Calculated properties

## NiGaGe in P4/nmm
MACE-MPA-0 (machine-learned potential) results
lowest zone-centre optic mode frequency (negative when imaginary): 92.57 1/cm

## ScRhIr2 in P4/mmm
optB88-vdW results
lowest zone-centre optic mode frequency (negative when imaginary): 116.5 1/cm

## Cd2HgZnSe4 in Cm, (001) in-plane biaxial strain of -1.6%
PET-OMat-S (machine-learned potential) results
lowest zone-centre optic mode frequency (negative when imaginary): 23.74 1/cm

## SiSn in P-6m2, (0001) in-plane biaxial strain of -1%
PBEsol results
lowest zone-centre optic mode frequency (negative when imaginary): 42.06 1/cm
average κL at 300 K: 48.59 W/(m K)
κph(300 K) perpendicular to the c axis: 54.12 W/(m K)
κph ∥ c at 300 K: 37.55 W/(m K)
average κL at 300 K (isotopically pure): 55.54 W/(m K)

## orthorhombic SiSe2, pressurized to 2 GPa
r2SCAN+D3(BJ) results
lowest zone-centre optic mode frequency (negative when imaginary): 71.40 1/cm
average κL at 300 K: 6.588 W/(m K)
average κL at 300 K (isotopically pure): 6.955 W/(m K)

## Ti2MoCu in P4/mmm
PBEsol results
lowest zone-centre optic mode frequency (negative when imaginary): 137.5 1/cm
ρph(300 K) in the ab plane: 29.00 micro-ohm cm
c-axis electron-phonon resistivity at 300 K: 27.41 micro-ohm cm
electron-phonon coupling parameter: 0.583
electron mean free path (EMFP) at 300 K: 3.367 nm

## Ir2Cu2Pt in C2/m
PBEsol results
remark: doubtful: it relaxed to a cell whose proportions differ from the given one's by over 8%
lowest zone-centre optic mode frequency (negative when imaginary): 48.23 1/cm

## SiGe in P-6m2, under +3.6% shear between [0001] and [11-20]
PET-OMat-S (machine-learned potential) results
lowest zone-centre optic mode frequency (negative when imaginary): 65.85 1/cm

## SrRuTeO6 in P312, uniaxially strained by -0.8% along [0001]
r²SCAN results
lowest zone-centre optic mode frequency (negative when imaginary): 126.4 1/cm

## YSc2S3 in P-3m1
PBEsol results
lowest zone-centre optic mode frequency (negative when imaginary): 135.9 1/cm
ρph(300 K) in the ab plane: 26.04 micro-ohm cm
c-axis electron-phonon resistivity at 300 K: 23.86 micro-ohm cm
electron-phonon coupling parameter: 0.658
electron mean free path (EMFP) at 300 K: 3.925 nm

## Co2As2O7 in C2/m, at 15 GPa
r²SCAN results
lowest zone-centre optic mode frequency (negative when imaginary): -149.2 1/cm

## 10H-SiC in P3m1, pressurized to 8 GPa
r²SCAN results
lowest zone-centre optic mode frequency (negative when imaginary): 94.61 1/cm
relative permittivity εr (electronic contribution, averaged over directions): 6.534
isotropically averaged refractive index n(λ → ∞): 2.556
optical birefringence (extraordinary minus ordinary): 0.044
experiment: SiC (3C, F-43m) at ambient pressure: electronic permittivity = 6.52 (300 K); SiC (hexagonal (synthetic moissanite), P63mc) at ambient pressure: size of the birefringence = 0.043 (single crystal, at 589 nm); SiC (trigonal) at ambient pressure: refractive index = 2.654 (293 K)

## SeOF2 in P2_1/m
HSE06+D3 results
lowest zone-centre optic mode frequency (negative when imaginary): 43.93 1/cm

## CaRuO4 in I4_1/a, (001) in-plane biaxial strain of +0.5%
r²SCAN results
lowest zone-centre optic mode frequency (negative when imaginary): 70.97 1/cm

## K2CaMgF6 in Fm-3m
r²SCAN results
lowest zone-centre optic mode frequency (negative when imaginary): -53.59 1/cm
relative permittivity εr (electronic contribution, averaged over directions): 2.013
isotropically averaged refractive index n(λ → ∞): 1.419
optical birefringence (extraordinary minus ordinary): 0.000

## Sn3S2Se4 in P3m1, uniaxially strained by +0.5% along [0001]
r2SCAN+D3(BJ) results
lowest zone-centre optic mode frequency (negative when imaginary): 18.95 1/cm

## MgY3N in Pm-3m, +3% biaxial strain in the (001) plane
HSE06 results
lowest zone-centre optic mode frequency (negative when imaginary): 114.0 1/cm

## MgSc2GeO6 in P-3m1, (0001) in-plane biaxial strain of +1.6%
r²SCAN results
lowest zone-centre optic mode frequency (negative when imaginary): 65.79 1/cm

## Mg2Zn4S5Se in P3m1
MACE-MPA-0 (machine-learned potential) results
lowest zone-centre optic mode frequency (negative when imaginary): 37.07 1/cm

## GaAl2BN4 in P3m1
HSE06 results
lowest zone-centre optic mode frequency (negative when imaginary): 134.0 1/cm

## PbCd3Se2Te2 in Cm
PBEsol results
lowest zone-centre optic mode frequency (negative when imaginary): 45.05 1/cm

## Ti3Ir in Fm-3m
PBEsol results
lowest zone-centre optic mode frequency (negative when imaginary): 176.8 1/cm

## In5P4Sb in Cm
r²SCAN results
lowest zone-centre optic mode frequency (negative when imaginary): 43.80 1/cm

## KGeO6I in P312, +2.4% strain along [1-100], no Poisson relaxation
PBEsol results
lowest zone-centre optic mode frequency (negative when imaginary): 96.39 1/cm
relative permittivity εr (electronic contribution, averaged over directions): 3.171
isotropically averaged refractive index n(λ → ∞): 1.781

## AlB2-type NbB2 in P6/mmm, +1.2% shear strain between [11-20] and [0001]
r²SCAN results
lowest zone-centre optic mode frequency (negative when imaginary): 422.3 1/cm

## MgCu2GeTe4 in I-42m
r²SCAN results
lowest zone-centre optic mode frequency (negative when imaginary): 49.75 1/cm

## Zr2Pt2AlSb in I-42d
PBEsol results
lowest zone-centre optic mode frequency (negative when imaginary): 97.45 1/cm

## BaHfBi2 in R-3m, (0001) in-plane biaxial strain of -1%
HSE06 results
lowest zone-centre optic mode frequency (negative when imaginary): 71.89 1/cm

## MnFeAl2 in P4/mmm, (100) in-plane biaxial strain of +2%
HSE06 results
lowest zone-centre optic mode frequency (negative when imaginary): 148.2 1/cm

## Sc3As2S in P-3m1, (0001) in-plane biaxial strain of +1.2%
HSE06 results
lowest zone-centre optic mode frequency (negative when imaginary): 116.6 1/cm

## Hf3Mn2Pd in P4/mmm
PBEsol results
lowest zone-centre optic mode frequency (negative when imaginary): 56.86 1/cm

## Mg2Cd3Te5 in I-4m2, uniaxially strained by +2.4% along [100]
r²SCAN results
lowest zone-centre optic mode frequency (negative when imaginary): 30.83 1/cm
relative permittivity εr (electronic contribution, averaged over directions): 6.337
isotropically averaged refractive index n(λ → ∞): 2.517